DFT results

1. Sc2O [#141]: PBEsol mean atomic volume 15 Å^3/atom
2. (10-10)-oriented MoZr2B6 surface [#191], 9.3 Å film: HSE06 near-Fermi-level density of states (DOS, window half-width ≈ 0.2 eV) 0.165 states/eV per atom
3. Cr4AgZnSe8 [I-4m2], Br substituting for Se (next to 1 Ag and 3 Cr), 1 in 16: LDA near-Fermi-level density of states (DOS, window half-width ≈ 0.4 eV) 0.289 states/eV per atom, spin polarization around the Fermi energy 76.05 %, net spin magnetic moment per cell 23.04 Bohr magnetons, largest single-site spin moment (m_max) 3.319 Bohr magnetons
4. ZnAu2At4 [#111], Pt_Au, 1 in 8: r2SCAN energy of substitution 1.4 eV
5. Ba2PbZr3O9 [C2]: LAK (remark: doubtful: it includes the strain energy of another functional's geometry) energy relative to the composition-weighted average of PbZrO3 and BaZrO3 in their Amm2 forms 4.454 meV/atom
6. (100)-oriented KGeNO surface [#29], 8.6 Å film: HSE06 electron affinity 1.8 eV
7. Al (aluminum) [#139], Be_Al, 1 in 36: r²SCAN-L (remark: doubtful: it includes the strain energy of another functional's geometry) energy of substitution 0.6 eV
8. (11-20)-oriented Zn2Ca2SrSi2 surface [#166], 8.3 Å film: r2SCAN near-Fermi-level density of states (DOS, window half-width ≈ 0.2 eV) 0.547 states/eV per atom
9. In2BeGeN4 [#121]: HSE06 calculated bandgap energy 2.0 eV
10. Zr2TiMoC4 [P-1], Ge substituting for C (next to 2 Mo, 1 Ti and 3 Zr), 1 in 16: PBEsol energy of substitution 2.4 eV
11. Pb3SnSe4, (110) film, about 12 Å thick ({100} on the underlying cubic axes): HISS IP 4.5 eV
12. Pd2PtY3Mg3 [#157], Zn_Mg, 1 in 9: r²SCAN+SOC (remark: doubtful: it includes the strain energy of another functional's geometry) energy of substitution -0.1 eV
13. GaIn7Se5S3 [#6], atomically thin sheet, 1 layer: r²SCAN+rVV10 (remark: doubtful) IP 6.3 eV
14. Ga2S3 (gallium sesquisulfide) [#36], atomically thin sheet, 1 layer: r²SCAN+D3(BJ) IP 6.9 eV
15. Rb2TeO2F4, (110) thin film, about 10 Å thick ({10-10} on the underlying hexagonal axes), with Tl for the outermost Rb: HSE06 calculated E_g^dir 4.564 eV
16. CdO [I4/mcm], Cl substituting for O, 1 in 16: r2SCAN energy of substitution 1.1 eV